Calculations on the (100) surface of GaPO4 [I-4] (4.9 Å film) with PBEsol yield a mean nearest-neighbor separation of 1.582 Å, a distance between the top and bottom atomic planes of the slab of 4.325 Å and a shortest interatomic distance of 1.464 Å.

With PBE, we obtain for CdHg$_2$Zn$_3$Se$_6$ (010) [Cm] (12.7-Å-thick slab) a mean nearest-neighbor separation of 2.504 Å, a distance between the top and bottom atomic planes of the slab of 11.27 Å and a shortest interatomic distance of 2.423 Å.

With LDA, we obtain for WMo$_2$ (10$\bar{1}$0) [P$\bar{3}$m1] (7.6-Å-thick slab) a mean nearest-neighbor separation of 2.556 Å, a distance between the top and bottom atomic planes of the slab of 6.038 Å and a shortest interatomic distance of 2.520 Å.

Calculations on WNb (010) [Cmmm] (4.6-Å-thick slab) with PBE yield a mean nearest-neighbor separation of 2.684 Å, a distance between the top and bottom atomic planes of the slab of 2.299 Å and a shortest interatomic distance of 2.557 Å.

With PBE, we obtain for HfPtSi$_2$ (100) [Pmn2$_1$] (4.1-Å-thick slab) a mean nearest-neighbor separation of 2.508 Å, a distance between the top and bottom atomic planes of the slab of 2.348 Å and a shortest interatomic distance of 2.430 Å.

Calculations on the (111) surface of Cu [Fm-3m] (10.3 Å film) with PBEsol yield a mean nearest-neighbor separation of 2.512 Å, a distance between the top and bottom atomic planes of the slab of 8.201 Å and a shortest interatomic distance of 2.511 Å.

With PBE, we obtain for the (100) surface of InGaAlAs3 [Imm2] (6.2 Å film) a mean nearest-neighbor separation of 2.526 Å, a distance between the top and bottom atomic planes of the slab of 4.777 Å and a shortest interatomic distance of 2.480 Å.

Calculations on the (10-10) surface of PdTe2 [P-3m1] (14.2 Å film) with PBE yield a mean nearest-neighbor separation of 2.685 Å, a distance between the top and bottom atomic planes of the slab of 12.90 Å and a shortest interatomic distance of 2.677 Å.

Calculations on PtNiCuAl$_2$ (11$\bar{2}$0) [P3m1] (6.1-Å-thick slab) with PBEsol yield a mean nearest-neighbor separation of 2.431 Å, a distance between the top and bottom atomic planes of the slab of 4.122 Å and a shortest interatomic distance of 2.344 Å.

With PBE, we obtain for Al$_2$PAs (11$\bar{2}$0) [R3m] (11.9-Å-thick slab) a mean nearest-neighbor separation of 2.389 Å, a distance between the top and bottom atomic planes of the slab of 10.61 Å and a shortest interatomic distance of 2.336 Å.

Calculations on the (100) surface of Li2Mg [Cmcm] (7.3 Å film) with PBE yield a mean nearest-neighbor separation of 2.823 Å, a distance between the top and bottom atomic planes of the slab of 4.974 Å and a shortest interatomic distance of 2.729 Å.

With PBEsol, we obtain for WCrSi$_4$ (100) [C2/m] (7.7-Å-thick slab) (remark: doubtful) a mean nearest-neighbor separation of 2.471 Å, a distance between the top and bottom atomic planes of the slab of 6.189 Å and a shortest interatomic distance of 2.423 Å.

Calculations on a (0001) film of TaCo3 (about 10 Å thick, with Al for the outermost Co) with PBEsol yield a mean nearest-neighbor separation of 2.466 Å, a z$_{max}$ − z$_{min}$ of the atomic positions of 9.154 Å and a separation between a replacement atom and the closest atom in the rest of the thin film of 2.644 Å.

Calculations on the (110) surface of CdIn [P4/nmm] (6.7 Å film) with PBEsol yield a mean nearest-neighbor separation of 3.122 Å, a distance between the top and bottom atomic planes of the slab of 4.993 Å and a shortest interatomic distance of 3.035 Å.

With PBE, we obtain for Cu2Sb-type Fe$_2$As (100) (3.7-Å-thick slab) a mean nearest-neighbor separation of 2.393 Å, a distance between the top and bottom atomic planes of the slab of 2.716 Å and a shortest interatomic distance of 2.339 Å.

Calculations on Ag$_5$In$_3$ (11$\bar{2}$0) [P$\bar{3}$m1] (7.8-Å-thick slab) with PBE yield a mean nearest-neighbor separation of 2.890 Å, a distance between the top and bottom atomic planes of the slab of 6.830 Å and a shortest interatomic distance of 2.757 Å.